First-principles data

formula & space group & case & functional & net magnetization [μB per atom] \\
\hline
rubidium rhenium hydride (Rb$_{3}$ReH$_{6}$) & Fm$\bar{3}$m, #225 & in the unit cell of Cs$_{3}$ReH$_{6}$ & r²SCAN & 0.20 \\